α-cristobalite SiO2(101) with a single-silanol density of 4.9 nm⁻², band of the O-H stretch of weakly hydrogen-bonded OH bonded to Si (2 modes per cell) at the reacting site before the step O-HfCl3* + MeNH2 → O-HfCl2(NHMe)* + HCl (earlier: HfCl4 binds at O-H and loses Cl as HCl), in-plane cell area of 1.6 nm²; r²SCAN+rVV10 (remark: such values missed their lab check in r2SCAN+rVV10; rough for a hydrogen-bonded group); anharmonic wavenumber estimated from a Morse potential 3589 cm⁻¹